{"compound": "BiGa₂BO₆", "space_group": "#15", "system": "hole carriers", "method": "HSE06 with spin–orbit coupling", "Seebeck coefficient at 300 K (doping 1e+18 per cm³) [μV/K]": 634, "Seebeck coefficient at 300 K (doping 1e+19 per cm³) [μV/K]": 436, "Seebeck coefficient at 300 K (doping 1e+20 per cm³) [μV/K]": 242, "Seebeck coefficient at 300 K (doping 1e+21 per cm³) [μV/K]": 82}
{"compound": "MgGa₄O₇", "space_group": "#15", "system": "hole carriers", "method": "r2SCAN with spin–orbit coupling", "Seebeck coefficient at 300 K (doping 1e+18 per cm³) [μV/K]": 659, "Seebeck coefficient at 300 K (doping 1e+19 per cm³) [μV/K]": 462, "Seebeck coefficient at 300 K (doping 1e+20 per cm³) [μV/K]": 272, "Seebeck coefficient at 300 K (doping 1e+21 per cm³) [μV/K]": 123}
{"compound": "AgSbTeO6", "space_group": "P-31c", "system": "electrons", "method": "HSE06 with spin–orbit coupling", "Seebeck coefficient at 300 K (doping 1e+18 per cm³) [μV/K]": -360, "Seebeck coefficient at 300 K (doping 1e+19 per cm³) [μV/K]": -175, "Seebeck coefficient at 300 K (doping 1e+20 per cm³) [μV/K]": -50}
{"compound": "akimotoite (MgSiO3)", "space_group": "R-3", "system": "holes", "method": "r2SCAN with spin–orbit coupling", "Seebeck coefficient at 300 K (doping 1e+18 per cm³) [μV/K]": 798, "Seebeck coefficient at 300 K (doping 1e+19 per cm³) [μV/K]": 600, "Seebeck coefficient at 300 K (doping 1e+20 per cm³) [μV/K]": 402, "Seebeck coefficient at 300 K (doping 1e+21 per cm³) [μV/K]": 212}
{"compound": "Sr₂Cu₂ZnO₂S₂", "space_group": "#139", "system": "hole carriers", "method": "HSE06 with spin–orbit coupling", "Seebeck coefficient at 300 K (doping 1e+18 per cm³) [μV/K]": 524, "Seebeck coefficient at 300 K (doping 1e+19 per cm³) [μV/K]": 326, "Seebeck coefficient at 300 K (doping 1e+20 per cm³) [μV/K]": 138, "Seebeck coefficient at 300 K (doping 1e+21 per cm³) [μV/K]": 67}
{"compound": "SrHfTeO₆", "space_group": "#163", "system": "CB electrons", "method": "r2SCAN with spin–orbit coupling", "Seebeck coefficient at 300 K (doping 1e+18 per cm³) [μV/K]": -454, "Seebeck coefficient at 300 K (doping 1e+19 per cm³) [μV/K]": -261, "Seebeck coefficient at 300 K (doping 1e+20 per cm³) [μV/K]": -103, "Seebeck coefficient at 300 K (doping 1e+21 per cm³) [μV/K]": -33}
{"compound": "TmAgSn", "space_group": "#186", "system": "CB electrons", "method": "HSE06", "Seebeck coefficient at 300 K (doping 1e+18 per cm³) [μV/K]": -11, "Seebeck coefficient at 300 K (doping 1e+19 per cm³) [μV/K]": -11, "Seebeck coefficient at 300 K (doping 1e+20 per cm³) [μV/K]": -11, "Seebeck coefficient at 300 K (doping 1e+21 per cm³) [μV/K]": -11}
{"compound": "La₂ZnPdO₆", "space_group": "#14", "system": "CB electrons", "method": "r2SCAN with spin–orbit coupling", "Seebeck coefficient at 300 K (doping 1e+18 per cm³) [μV/K]": -620, "Seebeck coefficient at 300 K (doping 1e+19 per cm³) [μV/K]": -423, "Seebeck coefficient at 300 K (doping 1e+20 per cm³) [μV/K]": -236, "Seebeck coefficient at 300 K (doping 1e+21 per cm³) [μV/K]": -85}